Computed values

Q: What does r²SCAN+rVV10 give for TiCdAl38Sb40 (No. 160)?
A: The crystallographic density Dx is 4.28 g/cm3, the formation energy with respect to competing phases is 29 meV/atom, the crystal binding energy relative to isolated atoms is 3.47 eV atom⁻¹ and the density of states at the Fermi level is 0.09 per eV per atom.

Task: estimate the DFT-r2SCAN result for LiZr3N4 (Pm-3m).
Answer: crystallographic density Dx 6.10 g/cm3, formation energy with respect to competing phases 43 meV/atom, crystal binding energy relative to isolated atoms 6.45 eV atom⁻¹ and density of states at the Fermi level 0.13 per eV per atom